First-principles data

PBE0 gives CI4 (Cmc21) a calculated direct band gap of 3.298 eV.
hybrid DFT (HSE06) gives tetragonal O₉Pb₃Ti₂Zr (P4/mmm, #123) (pressure: 1.5 GPa) a calculated direct band gap of 2.758 eV.